Calculated properties

We ran DFT-r2SCAN on Na migration by the interstitial mechanism in IrSi (Pnma) (axes b < a < c) and found that its QB(Na, TS) from Bader charge analysis is 0.71 e, its transition-state sodium magnetic moment is 0 μB, its relaxation volume at the saddle point is 18.3 Å^3, its d_min(Na-Si) at the TS is 2.37 Å and its d_min(Na-Ir) at the TS is 2.44 Å.
We ran DFT-r2SCAN on Na migration by the vacancy mechanism in Pd2Si (P-62m) (on Pd's site, paired with a vacancy of Pd) and found that its net atomic charge of Na from Bader analysis, lowest-energy state is 0.79 e, its magnetic moment of Na in the lowest-energy state is 0 μB, its ground-state relaxation volume is -1.6 Å^3, its minimum Na-Pd distance in the ground state is 2.80 Å and its minimum Na-Si distance in the ground state is 2.83 Å.
When interstitial Na at the intrinsic stacking fault on (111) in C (Fd-3m) (charge +1) is calculated with r2SCAN (VASP), the Bader charge of Na at the lowest-energy site in the fault is 0.7 e, the minimum Na–C separation for the most stable site within the fault is 1.800 Å, the Bader charge of Na far from the fault is 0.7 e and the shortest Na–C bond length far from the fault is 1.733 Å.